When NiAs-type TiSb (space group P63/mmc) is calculated with r2SCAN, the density is 6.39 g/cm³, the energy above competing phases is -54 meV/atom, the cohesive energy is 4.18 eV/atom and the states at Fermi level is 0.77 per eV per atom. We ran r2SCAN on Sr3N2 (space group Ia-3) and found that its density is 4.20 g/cm³, its energy above competing phases is 20 meV/atom and its cohesive energy is 3.65 eV/atom. When TaTe4I (space group P-1) is calculated with r²SCAN+rVV10, the density is 6.93 g/cm³, the energy above competing phases is -8 meV/atom and the cohesive energy is 3.62 eV/atom. When InGaBi2 (space group I-42d, No. 122) is calculated with PBEsol, the density is 7.22 g/cm³, the energy above competing phases is 61 meV/atom and the states at Fermi level is 0.10 per eV per atom. When InAlSeS2 (space group Cc) is calculated with r2SCAN, the density is 3.63 g/cm³, the energy above competing phases is 50 meV/atom and the cohesive energy is 3.82 eV/atom. When Gd4AsSe3 (space group R-3m, No. 166) is calculated with r2SCAN, the density is 7.83 g/cm³, the energy above competing phases is 8 meV/atom, the cohesive energy is 5.31 eV/atom and the states at Fermi level is 0.51 per eV per atom. We ran r2SCAN on Ba4Si23 (space group Pm-3n, No. 223) and found that its density is 3.58 g/cm³, its energy above competing phases is 71 meV/atom, its cohesive energy is 4.41 eV/atom and its states at Fermi level is 0.58 per eV per atom. We ran optB86b-vdW on SrSn3Se4 (space group R-3m, No. 166) and found that its density is 5.58 g/cm³ and its energy above competing phases is 30 meV/atom. When NaCd2Bi2 (space group P4/nmm, No. 129) is calculated with r²SCAN+rVV10, the density is 7.06 g/cm³, the energy above competing phases is 104 meV/atom, the cohesive energy is 1.87 eV/atom and the states at Fermi level is 0.20 per eV per atom. When anti-K2NiF4-type Ca4Bi2O is calculated with r²SCAN+rVV10, the density is 5.40 g/cm³, the energy above competing phases is -65 meV/atom and the cohesive energy is 4.16 eV/atom. We ran r2SCAN on Ba(O2)2 (barium superoxide) (space group C2/c, No. 15) and found that its density is 4.63 g/cm³, its energy above competing phases is 58 meV/atom, its cohesive energy is 3.89 eV/atom and its states at Fermi level is 0.40 per eV per atom. We ran r²SCAN+D4 on Ti3Se2S4 (space group C2/m, No. 12) and found that its density is 3.86 g/cm³, its energy above competing phases is 4 meV/atom and its states at Fermi level is 0.04 per eV per atom.